Simulation summary

| crystal | space group | case | method | remark | spin population summed over all Si atoms [electrons] | spin population summed over all Sn atoms [electrons] |
|---|---|---|---|---|---|---|
| diamond cubic Si | Fd-3m | Sn on Si's site next to a vacancy of Si, charge -1, spin 1/2, about C2h symmetry | r2SCAN on HSE06 geometries | sensitive to the k-mesh | 1.01 | -0.01 |